First-principles data

formula, method, silicon-carbon distance in the activated complex (bond being broken) [Å], magnitude of the imaginary frequency at the transition state in the rigid-slab approximation [cm-1], net adsorbate charge at the transition state from Bader analysis [e], zero-point vibrational energy correction to the forward reaction barrier [eV]
surface reaction cyclo[CH(SiI2)CHCHCHCH](ads) → Cp(ads) + SiI2(ads) on Si-terminated HfSi(210) (b < c < a setting), rev-vdW-DF2, 2.87, 64, -1.05, -0.02